First-principles data

When the band of the Si-O stretch of OH bonded to Si (the 3rd highest in wavenumber of 3 such; one mode per cell) at the reacting site before the step O-H* + O-SiMe2(NMe2)* → (O)2SiMe2* + HNMe2 (earlier: SiMe2(NMe2)2 binds at O-H and loses NMe2 as HNMe2) on a-SiO2 with 4.1 surface OH sites per nm² (supercell cross-section 1.5 nm²) is calculated with rev-vdW-DF2 (remark: one small patch, and a learned potential made the glass), the mean length of the stretching bonds is 1.643 Å.
When an S atom (in C2H5S; bonded to C, and to 2 Y of the surface) of reacted EtSH (split into C2H5S (on Y) and H (on O)) on hydroxylated bixbyite Y2O3(111), with 3.1 bridging OH per nm² (coverage 0.52 per nm²) is calculated with HSE06 ΔSCF on r²SCAN+rVV10 geometries (remark: not checked against measurements; other products may be lower), the core-level S 2p3/2 binding-energy shift (relative to S bonded to H and C in gaseous EtSH) is -3.89 eV.
We ran ωB97M-V/C-PCM//B3LYP-D4 on the aqueous cleavage of the Si-O bond of Si(OH)F2-OSiH3 (a cluster model of SiO2) by water (1 further explicit water, in pure water, associative path) (remark: this method missed its lab check) and found that its Gibbs energy of the product complex relative to the separated reactants (25 °C) is 21.8 kJ/mol.
We ran ωB97X-D3(BJ) on the reactant complex of the gas-phase protolysis Co(Me-amd)2 + N2H4 → Co(Me-amd)(NH2NH) + HMe-amd (quartet; HMe-amd: N,N'-dimethylacetamidine, Me-amd: N,N'-dimethylacetamidinate) and found that its Co-N distance (bond that the reaction breaks) is 2.10 Å, its Co-N Mayer bond order (bond that the reaction breaks) is 0.79, its H-N distance (bond that the reaction breaks) is 1.02 Å, its H-N Mayer bond order (bond that the reaction breaks) is 0.99, its Co-N distance (bond that the reaction forms) is 2.15 Å and its Co-N Mayer bond order (bond that the reaction forms) is 0.38.